Simulation summary

According to PBEsol+DMFT, the (110) surface of Fe5CoPt4 [Pmmm] (4.3 Å film) has a largest paramagnetic-state d-shell local moment at long times of 2.918 μB and an instantaneous d-shell moment (maximum over sites) of 3.034 μB.

At the PBEsol+DMFT level, Mn substituting for Co in CoNiAs [F-43m] (1 in 8) shows a largest paramagnetic-state d-shell local moment at long times of 0.819 μB and an instantaneous d-shell moment (maximum over sites) of 2.254 μB.

According to PBEsol+DMFT, Al$_6$Cu$_2$Mo$_3$Nb [P3m1, No. 156] has a largest paramagnetic-state d-shell local moment at long times of 0.194 μB, an instantaneous d-shell moment (maximum over sites) of 1.802 μB and a m*/m$_{band}$ of 1.129.

According to PBEsol+DMFT, Al$_5$W$_2$Ti [P4/mmm, No. 123] has a largest paramagnetic-state d-shell local moment at long times of 0.173 μB and an instantaneous d-shell moment (maximum over sites) of 1.581 μB.

According to PBEsol+DMFT, the (10-10) facet of PtCo$_4$Fe [P6/mmm, No. 191] (10.4 Å thick film) has a largest paramagnetic-state d-shell local moment at long times of 2.408 μB and an instantaneous d-shell moment (maximum over sites) of 2.698 μB.

At the PBEsol+DMFT level, a neutral vacant Ni site in Al$_3$NiMg$_2$ [P6$_3$/mmc, No. 194] (simulation box of 36 atoms) shows a largest paramagnetic-state d-shell local moment at long times of 0.019 μB and an instantaneous d-shell moment (maximum over sites) of 0.939 μB.

According to PBEsol+DMFT, a Rh-for-Co substitution in CoAgF$_4$ [P2/m, No. 10] (1/4 substitution) has a largest paramagnetic-state d-shell local moment at long times of 2.870 μB and an instantaneous d-shell moment (maximum over sites) of 2.894 μB.

At the PBEsol+DMFT level, a Be-for-Mn substitution in AlMn [Pm-3m, No. 221] (12.5% Be doping) shows a largest paramagnetic-state d-shell local moment at long times of 2.371 μB and an instantaneous d-shell moment (maximum over sites) of 2.799 μB.

At the PBEsol+DMFT level, the (110) facet of Ga$_4$Co$_3$Mn [P4/mmm, No. 123] (5.9 Å thick film) shows a largest paramagnetic-state d-shell local moment at long times of 3.197 μB and an instantaneous d-shell moment (maximum over sites) of 3.418 μB.

At the PBEsol+DMFT level, RhTiCoSe$_4$ [Cm, No. 8] shows a largest paramagnetic-state d-shell local moment at long times of 1.659 μB and an instantaneous d-shell moment (maximum over sites) of 1.846 μB.

According to PBEsol+DMFT, Al substituting for Fe (next to 8 Fe) in Fe9PtNi2 [P4/mmm] (1 in 18) has a largest paramagnetic-state d-shell local moment at long times of 1.914 μB and an instantaneous d-shell moment (maximum over sites) of 2.441 μB.

According to PBEsol+DMFT, a F-for-Cl substitution (3-fold site) in Mn$_3$Na$_2$Cl$_8$ [R-3m, No. 166] (1/16 substitution) has a largest paramagnetic-state d-shell local moment at long times of 4.877 μB and an instantaneous d-shell moment (maximum over sites) of 4.889 μB.

According to PBEsol+DMFT, an Ir-for-Co substitution (site 1 of 3) in Co$_7$Rh [P-6m2, No. 187] (1/21 substitution) has a largest paramagnetic-state d-shell local moment at long times of 0.826 μB and an instantaneous d-shell moment (maximum over sites) of 1.636 μB.

According to PBEsol+DMFT, RhTa [P2$_1$/m, No. 11] has a largest paramagnetic-state d-shell local moment at long times of 0.037 μB and an instantaneous d-shell moment (maximum over sites) of 1.257 μB.

At the PBEsol+DMFT level, TiSc$_4$Sb$_5$ [I4/mmm, No. 139] shows a largest paramagnetic-state d-shell local moment at long times of 0.390 μB, an instantaneous d-shell moment (maximum over sites) of 1.655 μB and a m*/m$_{band}$ of 1.252.

At the PBEsol+DMFT level, a neutral Cr antisite on the Sb site in MnCrSb$_2$O$_8$ [Cmmm, No. 65] (simulation box of 24 atoms) (remark: not the ground state) shows a largest paramagnetic-state d-shell local moment at long times of 3.009 μB and an instantaneous d-shell moment (maximum over sites) of 3.161 μB.

According to PBEsol+DMFT, a neutral vacant Co site in AlPt$_2$Co [P4/mmm, No. 123] (simulation box of 32 atoms) has a largest paramagnetic-state d-shell local moment at long times of 1.698 μB and an instantaneous d-shell moment (maximum over sites) of 1.909 μB.

At the PBEsol+DMFT level, a Bi-for-Ti substitution in TiNb$_2$HfO$_8$ [Cmm2, No. 35] (1/4 substitution) (remark: doubtful: the run may have ended in a false, metastable or unconverged electronic or spin state) shows a largest paramagnetic-state d-shell local moment at long times of 0.908 μB and an instantaneous d-shell moment (maximum over sites) of 1.491 μB.

At the PBEsol+DMFT level, Pd [Fm-3m] shows a largest paramagnetic-state d-shell local moment at long times of 0.134 μB and an instantaneous d-shell moment (maximum over sites) of 0.734 μB.

At the PBEsol+DMFT level, a Ti-for-Ir substitution in IrBaNaH$_6$ [F-43m, No. 216] (1/4 substitution) shows a largest paramagnetic-state d-shell local moment at long times of 1.005 μB and an instantaneous d-shell moment (maximum over sites) of 1.485 μB.

At the PBEsol+DMFT level, the (0001) facet of Ni$_2$Fe$_2$Mn [R-3m, No. 166] (4.0 Å thick film) shows a largest paramagnetic-state d-shell local moment at long times of 3.699 μB and an instantaneous d-shell moment (maximum over sites) of 3.817 μB.

At the PBEsol+DMFT level, a Se-for-P substitution (site 1 of 3) in Co$_{12}$Zr$_2$P$_7$ [P-6, No. 174] (1/14 substitution) shows a largest paramagnetic-state d-shell local moment at long times of 0.367 μB and an instantaneous d-shell moment (maximum over sites) of 1.428 μB.

At the PBEsol+DMFT level, the (001) surface of Co2PtNi2 [C2/m] (12.1 Å film) shows a largest paramagnetic-state d-shell local moment at long times of 1.850 μB and an instantaneous d-shell moment (maximum over sites) of 1.968 μB.

According to PBEsol+DMFT, a neutral Al antisite on the Fe site in AlFe$_4$W [F-43m, No. 216] (simulation box of 24 atoms) has a largest paramagnetic-state d-shell local moment at long times of 0.895 μB and an instantaneous d-shell moment (maximum over sites) of 1.979 μB.

At the PBEsol+DMFT level, FeAg3F7 [Cm] shows a largest paramagnetic-state d-shell local moment at long times of 4.813 μB and an instantaneous d-shell moment (maximum over sites) of 4.831 μB.

According to PBEsol+DMFT, the (100) facet of MnCuSrGe$_2$ [I-4m2, No. 119] (4.2 Å thick film) has a largest paramagnetic-state d-shell local moment at long times of 3.541 μB and an instantaneous d-shell moment (maximum over sites) of 3.670 μB.

According to PBEsol+DMFT, Ti6C2N [P42/mnm] has a largest paramagnetic-state d-shell local moment at long times of 0.102 μB, an instantaneous d-shell moment (maximum over sites) of 1.577 μB and a m*/m$_{band}$ of 1.182.

At the PBEsol+DMFT level, the (101) facet of Al$_4$V$_2$Y [I4/mmm, No. 139] (4.1 Å thick film) shows a largest paramagnetic-state d-shell local moment at long times of 0.968 μB, an instantaneous d-shell moment (maximum over sites) of 2.108 μB and a m*/m$_{band}$ of 1.664.

At the PBEsol+DMFT level, a neutral vacant Si site (site 1 of 2) in TiSi$_3$C$_4$ [Amm2, No. 38] (simulation box of 64 atoms) shows a largest paramagnetic-state d-shell local moment at long times of 0.227 μB and an instantaneous d-shell moment (maximum over sites) of 1.477 μB.

According to PBEsol+DMFT, the (11-20) facet of InAuNi$_2$Sb [P3m1, No. 156] (8.5 Å thick film) has a largest paramagnetic-state d-shell local moment at long times of 0.099 μB, an instantaneous d-shell moment (maximum over sites) of 0.975 μB and a m*/m$_{band}$ of 1.314.

At the PBEsol+DMFT level, a N-for-O substitution (next to 2 Ti and 1 W) in TiWO$_4$ [I-4m2, No. 119] (12.5% N doping) shows a largest paramagnetic-state d-shell local moment at long times of 0.000 μB and an instantaneous d-shell moment (maximum over sites) of 1.256 μB.

At the PBEsol+DMFT level, a neutral vacant Pt site in PtCo$_2$Rh [P4/mmm, No. 123] (simulation box of 32 atoms) shows a largest paramagnetic-state d-shell local moment at long times of 1.311 μB and an instantaneous d-shell moment (maximum over sites) of 1.833 μB.